DFT results

Task: estimate the DFT (r2SCAN) result for WMo3 in No. 71 (on the lattice of TiMo3).
Answer: DOS near EF (about ±0.2 eV) 0.508 states/eV per atom, avg. Fermi velocity vF 7.455 10⁵ m/s, free-carrier plasma energy averaged over all directions 8.027 eV and direction-averaged ρλ 7.055 10⁻¹⁶ Ω m²

Task: estimate the PET-OMAD-S (machine-learned potential) result for tetragonal hafnium(IV) oxide (-2.4% biaxial strain in the (001) plane).
Answer: E_strain 23.61 meV atom⁻¹ and mean biaxial stress (tension positive) -15.18 GPa

Q: What does PET-MAD-S 1.6 (machine-learned potential) give for barium yttrium oxide in No. 63 (remark: without LO-TO splitting)?
A: The maximum zone-center phonon frequency (no LO-TO splitting) is 582 cm-1.

Q: What does r²SCANh give for ZrTiS4Br4 in No. 5?
A: The calculated smallest direct gap is 1.982 eV.

Task: estimate the DFT-PBEsol result for Ca4Cd4Si3Ge in No. 107 (remark: doubtful).
Answer: DOS near EF (about ±0.4 eV) 0.264 states/eV per atom

Task: estimate the MACE-MPA-0 (machine-learned potential) result for YScO4 in No. 8.
Answer: Hill-averaged shear modulus GH 59.46 GPa, Young's modulus (Voigt–Reuss–Hill average) 159.1 GPa, isotropic Poisson ratio (VRH) 0.338, polycrystalline longitudinal sound velocity 7.337 km/s, transverse sound velocity vt of the polycrystalline aggregate 3.627 km/s and elastic Debye temperature θD 527.8 K

Q: What does SevenNet-l3i5 (machine-learned potential) give for kesterite-type CZGeSe (remark: without LO-TO splitting)?
A: The maximum zone-center phonon frequency (no LO-TO splitting) is 236 cm-1.

Task: estimate the r²SCAN+SOC result for Sr3SeTe2 in No. 12.
Answer: cell volume per atom 35.3 Å3/atom

Q: What does hybrid DFT (HSE06) give for Cd2Hg2ZnSe5 in Cm (-1.5% biaxial strain in the (001) plane)?
A: The calculated smallest direct gap is 0.822 eV, the E_strain is 2.569 meV atom⁻¹ and the mean biaxial stress (tension positive) is -0.983 GPa.

Q: What does DFT (r2SCAN) give for NbWVC3 in Amm2?
A: The mass density is 9.652 g cm⁻³, the average nearest-neighbor distance is 2.176 Å, the length of lattice vector a is 2.798 Å, the cell length b is 2.935 Å, the c lattice constant is 15.24 Å and the V-site bond length averaged over the 6 nearest neighbours is 2.160 Å.

Task: estimate the DFT (LDA) result for RbLiZrF6 in P312 (on the lattice of CsLiZrF6).
Answer: average ε∞ 1.954, direction-averaged n(0) 1.398 and linear birefringence (e-ray index minus o-ray index) -0.021

Task: estimate the hybrid DFT (HSE06) result for CsRbCu4V2S8 in No. 6.
Answer: cell volume per atom 24.5 Å3/atom

Task: estimate the DFT (r2SCAN) result for Sc3Al2N5 in No. 166 (remark: without LO-TO splitting).
Answer: maximum zone-center phonon frequency (no LO-TO splitting) 756 cm-1

Task: estimate the DFT (r2SCAN) result for HfCuZn4 in No. 191.
Answer: cell volume per atom 14.8 Å3/atom

Q: What does DFT-PBEsol give for K2Se in Fdd2?
A: The calculated smallest direct gap is 2.020 eV.

Q: What does hybrid DFT (HSE06) give for InAl5AsSb5 in No. 156 (at 3 GPa)?
A: The relative change in volume ΔV/V0 is -4.671 %.

Q: What does DFT (r2SCAN) give for Pd3In in No. 221 (-1.6% uniaxial strain along [110])?
A: The mass density is 11.31 g cm⁻³, the average nearest-neighbor distance is 2.782 Å, the minimum first-shell coordination distance d_min of Pd is 2.782 Å, the distance from Pd to its farthest first-shell neighbor is 2.837 Å and the mean lateral strain ε_lat is 0.627 %.

Task: estimate the r²SCAN+SOC result for LaSr4 in No. 166.
Answer: cell volume per atom 50.4 Å3/atom

Q: What does hybrid DFT (HSE06) give for cristobalite-type aluminium orthophosphate in No. 82 (-3% biaxial strain in the (001) plane, other dimensions held)?
A: The calculated smallest direct gap is 7.762 eV, the E_strain is 4.760 meV atom⁻¹ and the mean biaxial stress (tension positive) is -1.315 GPa.

Q: What does GW (G₀W₀@r²SCAN) give for BeZnTe2 in No. 115?
A: The calculated bandgap energy is 2.77 eV.

Task: estimate the MN15 result for MgHg3S2Te2 in No. 6 (+1.6% biaxial strain in the (001) plane, other dimensions held).
Answer: calculated smallest direct gap 1.447 eV

Task: estimate the hybrid DFT (HSE06) result for AgGaGeSe4 in No. 82.
Answer: min. optical phonon freq. at Γ (imag. as negative) 49.22 cm-1

Task: estimate the MS-B86bl result for K2BaSrI6 in No. 12.
Answer: electron effective mass m* 0.94 mₑ

Q: What does rVV10 give for Pb2TeBr2 in No. 166?
A: The electron effective mass m* is 0.22 mₑ.